harmonic transition-state theory on RPBE//rev-vdW-DF2 predicts that the SiH4* + Cl* → SiH3* + HCl* step on Si-terminated TaSi2(10-12) bearing a Cl precoverage of 9.2 atoms per nm² (surface cell area 1.53 nm²) (remark: the surface itself rearranges; an adsorbed state may be short-lived; the layer rearranges into a higher form than its reference, and a lower one may exist; the layer has a lower arrangement that the search missed; the barrier may be too high, as the path starts above the reactants' lowest state; may include a further rebuilding of the surface; the layer is metastable; only an estimate, as no saddle converged) has a log10 of the site-normalized forward rate constant in s⁻¹ at unit coverages, 200 °C of -32.5, a log10 of the site-normalized forward rate constant in s⁻¹ at unit coverages, 300 °C of -25.1 and a log10 of the site-normalized forward rate constant in s⁻¹ at unit coverages, 400 °C of -19.9.

ωB97M-V/C-PCM//B3LYP-D4 gives HF2⁻-mediated Ge–Si bond scission in the SiGe model cluster GeH2(SiH3)-SiH3 in water (6 extra explicit H2O, [etchant] = 1 M, direct route, no adduct) (remark: this method missed its lab check) a ΔG_RC relative to isolated reactants (T = 25 °C) of 33.0 kJ/mol, a Gibbs energy of the transition state relative to the separated reactants (Si-F forms, Ge-F forms, Ge-Si breaks and H transfer, 25 °C) of 168.4 kJ/mol and a free energy of the product complex with respect to the isolated reactants at 25 °C of 27.6 kJ/mol.

BEEF-vdW on rev-vdW-DF2 geometries predicts that an ordered monolayer of the carboxylic acid C12H24O2 (R-COOH → RCOO* + ½ H2, R = undecyl) on (110) face of bare tungsten (coverage 4.72 molecules nm⁻², 1 per surface cell) (remark: not checked against measurements; a carboxylate has bent over, and binds through its carbon too) has a per-molecule reaction energy ΔE_r (from the uncoated surface and gaseous reactant, ΔE_r < 0 favorable) of -2.29 eV.

harmonic transition-state theory on rev-vdW-DF2 gives the reaction Mo(PhMe)2* → Mo(PhMe)* + PhMe* on Mo(110) precovered with 9.1 NH per nm² (1.75 nm² cell) (remark: this method missed its lab check on clean surfaces' barriers; the layer has a lower arrangement that the search missed; the path may rise further; any barrier to entering the layer is left out; only an estimate, as no saddle converged; may be too fast, as any rise to the separated fragments isn't counted) a common logarithm of the reaction probability per surface collision from the gas phase at 300 °C, layer blocking not included of -3.3.

r2SCAN on HSE06 geometries predicts that Li on Ga's site next to P on N's site in wurtzite GaN in P63mc (charge -1, spin 1/2, about C3v symmetry, nucleus: Ga with 4 N at 1.89 to 1.97 Å, 3.62 Å from the atom with the most spin, mean of 6 alike) has a ⁶⁹Ga nuclear quadrupole coupling eQV_zz/h of -19.4 MHz and a net spin within the atom's Voronoi cell of -0.002 electrons.

LAK on r2SCAN geometries gives an O atom (bonded to 2 In and 1 Ga at 1.81 to 2.17 Å) in amorphous In-Ga-Zn oxide (In:Ga:Zn = 2:1:1) (defect-free, quenched sample 8) (remark: such values missed their lab check; a learned potential made the glass) a C_Q (e²qQ/h) of ¹⁷O of 4.30 MHz.

DD-PBE0 on HSE06 geometries gives La substituting for Hf paired with P substituting for Si (La_{Hf}–P_{Si}) in hafnon (hafnium(IV) silicate) (charge +1, spin 1/2, about C2v symmetry, nucleus: Si with 4 O at 1.61 to 1.62 Å, 1.62 Å from the atom with the most spin) a net spin within the atom's Voronoi cell of -0.012 electrons.

PBEsol ΔSCF on r2SCAN+rVV10 geometries gives a C atom (in C6H17HfN2; bonded to 3 H and N; 3.9 Å above the adsorbate-free surface's top heavy atom) of the adsorbed product of the step O-Hf(NEtMe)3* + H2 → O-HfH(NEtMe)2* + HNEtMe (earlier: Hf(NEtMe)4 binds at O-H and loses NEtMe as HNEtMe) on α-cristobalite SiO2 (101) with silanol number α_OH = 4.9 nm⁻² (single silanols) (adsorbed at an areal density of 0.61/nm²) (remark: not checked against measurements; the product may have lower forms) a core-level C 1s binding-energy shift relative to C bonded to 3 H and N in gaseous Hf(NEtMe)4, a mean over 4 such atoms of -0.09 eV.

r²SCAN gives mode I cleavage on (111) in aluminium antimonide in No. 216 (cleavage between adjacent Al and Sb planes spaced 2.67 Å apart) (remark: on a k-mesh that may miss the band edges) a calculated bandgap at a rigid opening displacement of 1.05 Å of 0.65 eV, a calculated bandgap at a rigid opening displacement of 1.4 Å of 0.30 eV, a calculated bandgap at a rigid opening displacement of 1.9 Å of 0.00 eV, a calculated bandgap at a rigid opening displacement of 2.6 Å of 0.00 eV and a calculated bandgap at a rigid opening displacement of 3.6 Å of 0.00 eV.

r2SCAN on HSE06 geometries gives Hf on Al's site next to Mg on Al's site in wurtzite AlN in P63mc (charge -1, spin 1/2, about Cs symmetry, nucleus: Al with 4 N at 1.89 to 1.93 Å, 2.98 Å from the atom with the most spin, mean of 2 alike) a ²⁷Al C_Q of -1.43 MHz and a net spin within the atom's Voronoi cell of 0.121 electrons.

r²SCAN predicts that Ca in solid solution in zirconium boride in No. 191 (chemical potentials bounded by the elemental phases or spontaneous vacancy formation, competing compounds not considered) (remark: this method missed its lab check; may not be converged with the cell's size; this route is in doubt) has an activation energy for Zr-vacancy-mediated diffusion at equilibrium under Zr-rich conditions, referenced to the most stable site of 11.22 eV and an activation energy for Zr-vacancy-mediated diffusion at equilibrium under B-rich conditions, referenced to the most stable site of 8.02 eV.

PBEsol on rescaled r2SCAN geometries gives brittle cleavage on a (100) plane containing an interstitial carbon layer in titanium(III) nitride in No. 225 (areal density of C 2.79 per nm² (1 every 4 planar primitive cells), neutral cell, cut across a 2.12 Å interlayer gap, mixed Ti/N termination on each face) (remark: not checked against measurements; on the face the guest exchanges with a host atom) an E_seg per C atom (bulk → relaxed cleavage surface, negative values weaken cohesion) of -3.76 eV, a change in relaxed work of separation ΔW_sep/W_sep,0 relative to the pure crystal of -57.3 % and a relaxed W_sep (total for the two surfaces) of 1.272 J m-2.

PBEsol ΔSCF on r2SCAN geometries gives an O atom (bonded to 1 Si at 1.65 Å, 1 Zr at 2.11 Å and 1 Hf at 2.12 Å; bonded to the added Si; 3.8 Å into the orthorhombic Hf0.5Zr0.5O2 from the electrode's outer plane that the polarization points away from) at Si on Zr's site (3.2 Å into the orthorhombic Hf0.5Zr0.5O2 from the electrode's outer plane that the polarization points away from) in a stack of orthorhombic Hf0.5Zr0.5O2 between TiN(111) electrodes with 5.6 more O per nm² (remark: atoms' shifts narrowly missed their lab check; one small model of the interface; the oxide has a head-to-head domain wall; the oxide's binding energies are probably too high) an O 1s XPS peak position in binding energy (E_F = 0, calibrated to one measured peak) of 532.17 eV.

HISS predicts that Ga vacancy point defect near the junction of GaN(0001) and Al0.25Ga0.75N lattice-coherent with it in the plane (in GaN, 6.2 Å from interface 1 (GaN (0001), Ga face, against Al0.25Ga0.75N), 4 N neighbours) (remark: one site in one model; the defect moves or rebonds away from this site; the same calculation in HSE06 missed its lab check) has an E_t − E_v (+4/+3), GaN of 0.69 eV and an E_t − E_v (+3/0), GaN of 1.01 eV.

HSE06 predicts that H interstitial near the Si(111) interface with Si3N4 (0.3 Å into the Si from interface 1, bonded to 1 N at charge +1, bonded to 1 Si at charge -1) (remark: one site in one model; this method missed its lab check) has a one third of the trace of the 29Si hyperfine tensor A, atom with the most spin, charge state 0 of -99.9 MHz.

HISS gives the sulfur-vacancy–hydrogen complex near the interface of amorphous-SiO2-capped monolayer MoS2 (interface 1, 1.5 Å deep in the monolayer MoS2) (remark: one site in one model; not checked against measurements) an energy required to remove the H atom to a free neutral atom at fixed defect charge +1 of 3.40 eV, an energy required to remove the H atom to a free neutral atom at fixed defect charge 0 of 2.87 eV, a passivation energy relative to a free H atom (positive for binding), E_F at the valence-band edge of monolayer MoS2 of 3.35 eV and a binding energy of H relative to the free atom (positive = bound), Fermi energy at the gap centre of monolayer MoS2 of 2.87 eV.